DFT results

When an N atom (in C6H17HfN2O; bonded to 2 C and Hf; one of 2 alike) of the adsorbed product of the step O-Hf(NEtMe)3* + H2O → O-Hf(NEtMe)2(OH)* + HNEtMe (earlier: Hf(NEtMe)4 binds at O-H and loses NEtMe as HNEtMe) on α-cristobalite SiO2(101) with 4.9 single silanols per nm² (coverage 0.61 per nm²) is calculated with r2SCAN+rVV10 (remark: the product may have lower forms), the smallest bond length d(N–C) is 1.45 Å, the distance from N to its farthest bonded C neighbor is 1.46 Å, the nitrogen–hafnium bond length is 2.01 Å and the height z (z = 0 at the top heavy atom of the adsorbate-free surface) is 2.6 Å. We ran r2SCAN+rVV10 on an N atom (bonded to 2 C and Zr, and to Hf of the surface) of intact adsorbed Zr(NMe2)4 on a-HfO$_{2}$ functionalized with OH at 6.7 groups/nm² (coverage = 0.84/nm2) (remark: one small patch, and a learned potential made the glass; at best metastable, as a reacted form is lower; a bond of the surface opens) and found that its smallest bond length d(N–C) is 1.46 Å, its distance from N to its farthest bonded C neighbor is 1.47 Å, its nitrogen–zirconium bond length is 2.29 Å, its N–Hf(surf) bond length is 2.32 Å and its height z (z = 0 at the top heavy atom of the adsorbate-free surface) is 0.8 Å. When an N atom (bonded to 3 C and Ni; one of 2 alike) of gaseous bis(1-dimethylamino-2-methyl-2-propoxo)nickel (Ni(dmamp)2) (molecule in vacuo) is calculated with r2SCAN+rVV10, the smallest bond length d(N–C) is 1.48 Å, the distance from N to its farthest bonded C neighbor is 1.50 Å and the nitrogen–nickel bond length is 1.92 Å. When an N atom (bonded to 2 C and Ta; accepting an H bond from O; one of 2 alike) of intact adsorbed Ta(NMe2)5 on a-InGaZnO$_{4}$ functionalized with OH at 6.9 groups/nm² (coverage = 0.86/nm2) is calculated with r2SCAN+rVV10 (remark: one small patch, and a learned potential made the glass; the surface is metastable, as it has a lower form; at best metastable, as a reacted form is lower), the smallest bond length d(N–C) is 1.46 Å, the distance from N to its farthest bonded C neighbor is 1.47 Å, the nitrogen–tantalum bond length is 2.07 Å, the H-bond distance as acceptor, measured to the H on the donor O is 1.98 Å and the height z (z = 0 at the top heavy atom of the adsorbate-free surface) is 1.4 Å.